Simulation summary

Calculations on the etch step Cl(g) → Cl (on its neighbour Si), with none of the surface's bonds parted (the first reaction of Cl• near the Si-Si back bond of (*Ge)(*GeCl)(*Si)SiCl) on Si0.5Ge0.5(100)-(2×1), with one Cl on each dimer atom (1.22 nm² cell) with r2SCAN+rVV10 (remark: its electronic state is in doubt; one random arrangement of the alloy) yield a r(Si–Cl) for the newly formed bond, product of 2.28 angstrom.